Simulation summary

Calculations on β-trisilicon tetranitride [P6₃/m, no. 176] (initialized in the P63 phase) with PBE+D3(BJ) (remark: doubtful: it includes the strain energy of another functional's geometry) yield an energy relative to the I-43d phase of -74.29 meV atom⁻¹.
Calculations on γ-germanium(IV) nitride [Fd-3m, no. 227] with LDA (remark: doubtful) yield an energy relative to the I-43d phase of -27.40 meV atom⁻¹.
With r²SCAN+D3(BJ), we obtain for Si₃P₄ [P6₃, no. 173] (remark: doubtful: it includes the strain energy of another functional's geometry) an energy relative to the I-43d phase of 41.13 meV atom⁻¹.